rhombohedral MgZnSSe [#160] / r²SCAN+SOC / electron effective mass: 0.20 m_e
C4H5N3S [P-1] / SOGGA11 / electron effective mass: 2.37 m_e
triclinic Pb$_{5}$GeO$_{8}$ [#2], (001)-plane biaxial strain: +2%, cell clamped out of plane / LAK (remark: doubtful) / electron effective mass: 1.46 m_e
orthorhombic scandium copper hafnium nitride (ScCuHf$_{2}$N$_{4}$) [#63] / GAM / electron effective mass: 0.51 m_e
SeO2 [P212121] / MGGAC (remark: doubtful) / electron effective mass: 1.34 m_e
triclinic C$_{30}$H$_{12}$O$_{4}$ [#2], at 4 gigapascals / non-SCC DFTB+LJ (tight binding) (remark: doubtful) / electron effective mass: 4.38 m_e
rhombohedral InGaSTe [#160] / rev-vdW-DF2 / electron effective mass: 0.10 m_e
anti-Ruddlesden–Popper Ca4As2O [I4/mmm], -1.5% biaxial strain in the (100) plane / vdW-DF-cx / electron effective mass: 0.26 m_e
rhombohedral silver copper chloride (Ag$_{4}$CuCl$_{5}$) [#160], (0001)-plane biaxial strain: +2.4%, cell clamped out of plane / DFT-PBEsol (remark: doubtful: the gap is so narrow that the bands may be inverted) / electron effective mass: 0.22 m_e
triclinic C$_{6}$H$_{10}$INPbS$_{2}$ [#2] / HSE06+D3 (remark: doubtful) / electron effective mass: 1.90 m_e
tetragonal SrHfO$_{3}$, -1.5% uniaxial deformation along [110] / hybrid DFT (HSE06) / electron effective mass: 0.59 m_e
orthorhombic CBr$_{3}$F [#62], at 3 gigapascals / GLLB-SC (remark: doubtful) / electron effective mass: 3.08 m_e
wolframite InTaO$_{4}$ / vdW-DF3-opt2 / electron effective mass: 1.02 m_e
C22H2F10O2Se3 [P-1] / HISS (remark: doubtful) / electron effective mass: 5.02 m_e
monoclinic C$_{6}$H$_{14}$N$_{8}$NiO$_{2}$ [#14], at 4 gigapascals / rVV10 / electron effective mass: 1.69 m_e
α-cristobalite SiO$_{2}$ [#92] / GLLB-SC / electron effective mass: 0.58 m_e [experimental value: SiO2 (amorphous): electron mass = 0.5 m_e (film, tunnelling effective mass, thermally grown thin oxide, Fowler-Nordheim tunnelling)]
CaB2Se4 [I4/m], on the lattice of CaB2S4 / DFT (r2SCAN) / electron effective mass: 0.67 m_e
K4AuCuAsP [Cm], at 2 GPa / DFT (r2SCAN) / electron effective mass: 0.33 m_e
orthorhombic B$_{5}$P$_{2}$AsSb$_{2}$ [#44] / DFT-PBEsol / electron effective mass: 0.38 m_e
Y6MoO12 [R-3] / rMS-RPBEl (remark: doubtful) / electron effective mass: 5.93 m_e
C4H7BrINTe2 [Cc], at 3 GPa / DFT (LDA) / electron effective mass: 1.62 m_e
monoclinic AgYS$_{2}$O$_{8}$ [#12] / DFT (r2SCAN) / electron effective mass: 0.66 m_e
monoclinic cadmium manganese sulfide (CdMnS$_{2}$) [#8], -1% (100) biaxial strain / DFT-PBEsol (remark: doubtful) / electron effective mass: 0.27 m_e
triclinic C$_{20}$H$_{46}$N$_{2}$O$_{2}$Zn$_{2}$ [#2] / DFT (LDA) / electron effective mass: 1.16 m_e
tetragonal zinc tungsten nitride (Zn$_{3}$WN$_{4}$) [#121] / DFT (r2SCAN) / electron effective mass: 0.67 m_e
tetragonal ordered W$_{0.75}$Mo$_{0.25}$O$_{3}$ [#107], +1% (110) biaxial strain / DFT (r2SCAN) (remark: doubtful) / electron effective mass: 0.27 m_e
C10H15N3O8 [P1], at 4 GPa / TASK (remark: doubtful) / electron effective mass: 6.46 m_e
cubic sodium silver hafnium telluride (NaAg$_{3}$HfTe$_{4}$) [#215] / DFT-PBEsol / electron effective mass: 0.60 m_e
monoclinic SnSc$_{2}$Se$_{2}$Te$_{2}$ [#5], C2 atomic arrangement / DFT (r2SCAN) / electron effective mass: 0.51 m_e
triclinic C$_{12}$H$_{18}$Cd$_{2}$Cl$_{4}$N$_{6}$Te$_{2}$ [#2] / PBEsol+D3(BJ) (remark: doubtful) / electron effective mass: 4.98 m_e
monoclinic potassium silver gold arsenide (K$_{3}$Ag$_{2}$AuAs$_{2}$) [#12], +1.2% (001) biaxial strain / DFT-PBEsol / electron effective mass: 0.25 m_e
orthorhombic Mg$_{2}$CdSe$_{2}$Te [#36] / WC / electron effective mass: 0.15 m_e